Computed values

Within HSE06 ΔSCF on r2SCAN+rVV10 geometries, a surface Hf atom (bonded to 6 O; 0.9 Å below the adsorbate-free surface's top heavy atom) beside reacted SiMe3Cl (split into C3H9Si (on O) and Cl (on Hf)) on bare (001) surface of monoclinic HfO2 (adsorbate coverage of 0.95 per nm²) (remark: its lab check passed, but had no case like this; the surface is metastable, as it has a lower form; its calibration, in a metal, may not carry over; other products may be lower; less sure for a transition metal in a compound) is found to have a core-level Hf 4f7/2 binding energy (from the vacuum level of the adsorbate-free surface, calibrated to one measured line) of 22.12 eV.